Q: What does r²SCAN+U+rVV10 shifted to the HSE06 gap give for TlHgMn2Cl8 (space group P-1, #2)?
A: The refractive index at 589 nm (at 23° from c) is 1.91, the refractive index at 589 nm (at 43° from a) is 1.95 and the refractive index at 589 nm (at 48° from a) is 2.04.

Q: What does r²SCAN shifted to the HSE06 gap give for Li5CuF8 (space group R-3m, #166)?
A: The refractive index at 589 nm (across c) is 1.52 and the refractive index at 589 nm (along c) is 1.54.

Q: What does r²SCAN+rVV10 shifted to the HSE06 gap give for sodium zirconium chloride (Na2ZrCl6) (space group R-3, #148)?
A: The refractive index at 589 nm (across c) is 1.81 and the refractive index at 589 nm (along c) is 1.80.

Task: estimate the r²SCAN shifted to the HSE06 gap result for LiSb3O8 (space group P21/c).
Answer: refractive index at 589 nm (at 32° from a) 1.94, refractive index at 589 nm (along b) 1.95 and refractive index at 589 nm (at 25° from c) 2.02

Task: estimate the r²SCAN+rVV10 shifted to the HSE06 gap result for IrCl6F2 (space group P21/c, #14).
Answer: refractive index at 589 nm (at 34° from c) 1.99, refractive index at 589 nm (along b) 2.17 and refractive index at 589 nm (at 53° from a) 3.21

Task: estimate the r²SCAN shifted to the HSE06 gap result for RbPtAtO6 (space group P312, #149).
Answer: refractive index at 589 nm (across c) 3.33 and refractive index at 589 nm (along c) 2.00

Q: What does r²SCAN shifted to the HSE06 gap give for CsCoRhS3 (space group P21/m)?
A: The refractive index at 589 nm (nearly perpendicular to the bc plane) is 2.54, the refractive index at 589 nm (at 43° from b) is 3.43 and the refractive index at 589 nm (at 43° from c) is 4.84.

Q: What does r²SCAN+rVV10 shifted to the HSE06 gap give for HfTe4Cl6 (space group P-1, #2)?
A: The refractive index at 589 nm (at 14° from c) is 0.93, the refractive index at 589 nm (nearly perpendicular to the bc plane) is 1.66 and the refractive index at 589 nm (at 30° from b) is 2.22.

Q: What does r²SCAN+U shifted to the HSE06 gap give for MnSb2O6Te (space group C2/c)?
A: The refractive index at 589 nm (along b) is 2.21, the refractive index at 589 nm (at 37° from c) is 2.24 and the refractive index at 589 nm (at 49° from a) is 2.31.

Q: What does r²SCAN shifted to the HSE06 gap give for BaVO3(IO3) (space group P1)?
A: The refractive index at 589 nm (nearly perpendicular to the ab plane) is 1.89, the refractive index at 589 nm (at 4° from a) is 2.15 and the refractive index at 589 nm (at 21° from b) is 2.22.

Task: estimate the r²SCAN+rVV10 shifted to the HSE06 gap result for ordered Ba1.5Sr1.5BiN (space group P63/mmc, #194).
Answer: refractive index at 589 nm (across c) 3.62 and refractive index at 589 nm (along c) 3.50

Task: estimate the r²SCAN+rVV10 shifted to the HSE06 gap result for bismuth pentafluoride (BiF5) (space group I4/m, #87).
Answer: refractive index at 589 nm (across c) 1.72 and refractive index at 589 nm (along c) 1.59